First-principles data

| Formula | Space group | Method | Result |
|---|---|---|---|
| SrCu2Sb2 | I4/mmm | r²SCAN | magnitude of C_Q(Cu) 3.03 MHz; highest Cu NQR frequency 1.52 MHz; electric field gradient V_zz at Sb 25.5 ×10²¹ V/m²; (V_xx − V_yy)/V_zz at the Sb site 0.00; magnitude of C_Q(Sb) 335 MHz; highest Sb NQR frequency 100 MHz |
| ordered Nb2Sn0.5Ge0.5B | P-6m2 | r²SCAN | perceptual lightness L* 73; CIELAB a* 0.00; CIELAB b* -4; chroma in the CIE L*a*b* colour space 4 |
| Co2Mn3Sn(PO4)6 | P1 | r²SCAN+U | conduction-band density-of-states effective mass 2.9 m0; conduction band effective density of states N_c at room temperature 1.2e+20 per cm³; gap to the next-higher conduction band in the same spin channel 0.09 eV; separation between the spin-up and spin-down conduction band minima 0.51 eV; valence-band hole effective mass 3.4 m0; m*_DOS,h 2.4 m0 |
| Mg4AgAu5 | P4/mmm | r²SCAN | unscreened Drude plasma frequency ħω_p 7.90 eV; smallest principal Drude plasma energy ħω_p 7.69 eV; LSPR quality factor −ε′/ε″ (λ = 633 nm) 2.2; solar-weighted absorptance of an optically thick sample 15 %; T_lum (film thickness 10 nm) 28 %; spectral width of the indefinite-permittivity range 0.00 eV |
| ordered Ba0.5Ca0.5MgSn | P-3m1 | r²SCAN | bulk elastic modulus 37 GPa |
| SrHg2In2 | I4/mmm | r²SCAN | reflectance at 450 nm 58 %; reflectance at 550 nm 62 %; reflectance at 633 nm 62 %; reflectance at 650 nm 63 % |
| La2Y4Ge3O2 | I4/mmm | r²SCAN | formation energy per atom -1.79 eV atom⁻¹ |
| LaIrO4 | P21/c | r²SCAN | log-log slope of magnetic moment versus volume 0.20; bulk modulus 141 GPa |